When Bi1 In2 Mg3 (P4/mmm) is calculated with r2SCAN, the CIE 1976 lightness is 90, the a* value is -3, the color parameter b* is -3 and the chroma (C*ab) is 4.